Simulation summary

Compound & Space group & System & Functional & Calculated band gap [eV] \\
\hline
Ag4C4N4Te3S & Pm & +4.5% biaxial strain in the (001) plane, other dimensions held & GW (G0W0 from HSE06) & 3.3 \\